First-principles data

ZnPb2F6 (Cmce), element: F, temperature: 800, vacancies: 2; PET-MAD corrected by r2SCAN, by classical dynamics (remark: the mean slope of a curved Arrhenius plot); F diffusion activation energy Ea (2% of F sites vacant, MD with a DFT-corrected MLIP): 0.41 eV